{"compound": "CaLaCuSe2S", "space_group": "Cmcm, orthorhombic", "method": "hybrid DFT (HSE06)", "calculated direct band gap [eV]": 2.20, "bandgap calculated with spin–orbit coupling (SOC) [eV]": 1.84}
{"compound": "NaYbAs2O7", "space_group": "C2, monoclinic", "method": "DFT (r2SCAN)", "calculated direct band gap [eV]": 1.03, "bandgap calculated with spin–orbit coupling (SOC) [eV]": 0.79}